First-principles data

When monoclinic VMoSi2Ge2 (space group Cm) is calculated with HSE12, the theoretical energy gap is 0.00 eV.
We ran PET-MAD-S 1.6 (machine-learned potential) on tetragonal Rb2SrSnTe4 (space group I-42m) and found that its atomic volume is 39.6 Å3/atom.
We ran MN15-L on monoclinic La2Y2PSbBi2 (space group P2/m) and found that its mean density of states in a window of roughly ±0.4 eV centred on EF is 0.204 states/eV per atom.
When Ga5P4Sb (space group Imm2) (+0.5% biaxial strain in the (100) plane) is calculated with r2SCAN, the strain energy Es is 0.614 meV/atom and the mean in-plane stress (negative in compression) is 0.888 GPa.